[G0W0@ωB97X-D3(BJ)//ωB97X-D3(BJ)] gaseous GeHI, name: iodogermylene (remark: not checked against measurements): EB of occupied level 5 (numbered from the HOMO, degenerate levels grouped) = 21.3 eV